First-principles data

| crystal | case | method | remark | result |
|---|---|---|---|---|
| ruthenium cluster (n = 5) on a bare monoclinic-phase HfO2(-111) substrate | lowest-energy isomer identified, without surface reaction | r2SCAN+rVV10 | this method missed its lab check | E/atom above the bulk metal 2.43 eV; binding energy per atom relative to free atoms (positive = bound) 4.24 eV; ΔE of fission into supported clusters of size 3 and 2 3.21 eV |
| a 4-atom Ir cluster on a free monolayer of MoS2, with one top S in 16 missing | lowest form found, unreacted with the surface | rev-vdW-DF2 | the same calculation in r2SCAN+rVV10 missed its lab check | E/atom above the bulk metal 1.99 eV; binding energy per atom relative to free atoms (positive = bound) 5.72 eV |
| W_n cluster (n = 3) on Si(100)-(2×1) precovered with one OH + H pair per dimer, all OH on a single side of the dimer row | putative global minimum, including any reaction with the surface | r2SCAN+rVV10 | this method missed its lab check; it reacts with the surface, and a lower structure may well be missing | E/atom above the bulk metal 2.80 eV; binding energy per atom relative to free atoms (positive = bound) 5.55 eV |
| Mo_6 cluster on the bare TiN(111) surface with Ti as the outermost layer | lowest-energy isomer identified, without surface reaction | r2SCAN+rVV10 | this method missed its lab check; a larger cell may hold a lower, longer shape; the slab's magnetism may be an artefact | E/atom above the bulk metal 1.00 eV; binding energy per atom relative to free atoms (positive = bound) 4.99 eV; ΔE of fission into supported clusters of size 4 and 2 0.86 eV; ΔE of fission into supported clusters of size 3 and 3 1.39 eV |
| a 4-atom Rh cluster on α-cristobalite SiO2(101) with 4.9 Si-CH3 per nm² | lowest form found, unreacted with the surface | rev-vdW-DF2 | the same calculation in r2SCAN+rVV10 missed its lab check; rests on an intact structure that is metastable against reacting with the surface | E/atom above the bulk metal 2.93 eV; binding energy per atom relative to free atoms (positive = bound) 3.18 eV; ΔE of fission into supported clusters of size 2 and 2 4.12 eV |
| a 6-atom Mo cluster on β-Si3N4(10-10) with 4.5 NH2 and 4.5 NH per nm² | lowest form found, unreacted with the surface | rev-vdW-DF2 | the same calculation in r2SCAN+rVV10 missed its lab check; may include a change of the surface itself; a lower flat form between the capping groups may have been missed; a cluster changed between flat and heaped in this method | E/atom above the bulk metal 2.46 eV; binding energy per atom relative to free atoms (positive = bound) 4.30 eV |